Calculated properties

We ran DFT-r2SCAN on CaAgAuSn in F-43m, cubic and found that its ε_2 at 3 eV excluding the intraband (Drude) term is 8.1 and its ε_2 at 5 eV excluding the intraband (Drude) term is 6.3.

We ran DFT-r2SCAN on Mg2Pt9Bi in P4/mmm, tetragonal and found that its shear modulus is 66.6 GPa, its modulus of elasticity is 180 GPa, its ν is 0.35, its mass density is 17.5 g/cm^3, its inverse volume compressibility is 199 GPa and its A^U is 0.21.

When Lu2Ir3Si5 in Ibam, orthorhombic is calculated with DFT-r2SCAN, the mean Lu Bader volume is 13.9 Å3, the mean Ir Bader volume is 24.0 Å3 and the mean Si Bader volume is 12.3 Å3.

When FeNbO4 in C2/m is calculated with r2SCAN+U shifted to the HSE06 gap, the long-wavelength refractive index is 2.15, the optical permittivity ε_opt is 4.62, the refractive index at a wavelength of 589 nm is 2.23, the zero-frequency electronic birefringence Δn(0) is 0.069, the optical anisotropy Δn (589 nm) is 0.078 and the Abbe's number is 19.

We ran DFT-r2SCAN on SrCr6Ge6 in Amm2, orthorhombic and found that its 3d-projected electron count per Cr site in the occupied bands is 5.0, its band center ε_3d − E_F of occupied Cr states is -2.25 eV, its 4s-projected electron count per Ge site in the occupied bands is 1.5, its band center ε_4s − E_F of occupied Ge states is -8.80 eV, its 4p-projected electron count per Ge site in the occupied bands is 3.0 and its band center ε_4p − E_F of occupied Ge states is -3.15 eV.

When Ca2IrBiN in P4/mmm, tetragonal is calculated with DFT-r2SCAN, the 5d-projected electron count per Ir site in the occupied bands is 7.7, the band center ε_5d − E_F of occupied Ir states is -2.67 eV, the 6s-projected electron count per Bi site in the occupied bands is 1.9, the band center ε_6s − E_F of occupied Bi states is -10.86 eV, the 6p-projected electron count per Bi site in the occupied bands is 4.4 and the band center ε_6p − E_F of occupied Bi states is -2.25 eV.

When La6PtAu2N in P21/c is calculated with DFT-r2SCAN, the density of states at the Fermi level is 0.76 per eV per atom.

We ran r2SCAN+U+rVV10 on InCrBr2Cl in P4/mmm, tetragonal and found that its nearest-neighbour bond length d(Cr–Cl) is 2.41 Å, its nearest-neighbour bond length d(Cr–Br) is 2.63 Å and its nearest-neighbour bond length d(In–Br) is 3.57 Å.

When PrCrO3 in Pnma is calculated with r2SCAN+U, the m_e* along b is 0.77 m0, the effective electron mass in the c direction is 1.4 m0 and the electron mass parallel to the a-axis is 1.4 m0.

When Sc3C2 in R-3m, rhombohedral is calculated with r2SCAN+rVV10, the Sc 3d partial density of states at the Fermi level per eV per Sc atom is 0.21 and the C 2p partial density of states at the Fermi level per eV per C atom is 0.12.

When Sr2PdAg3In4 in P-4m2, tetragonal is calculated with DFT-r2SCAN, the main component V_zz of the EFG tensor at Sr is 0.39 ×10²¹ V/m², the η of the EFG at Sr is 0.19, the magnitude of the Sr quadrupole coupling constant is 2.90 MHz, the highest ν_NQR(Sr) is 0.482 MHz, the main component V_zz of the EFG tensor at Pd is 3.51 ×10²¹ V/m² and the η of the EFG at Pd is 0.00.

We ran DFT-r2SCAN on MgCu8Zn2 in Immm and found that its magnitude of the Zn quadrupole coupling constant is 12.1 MHz and its highest ν_NQR(Zn) is 3.51 MHz.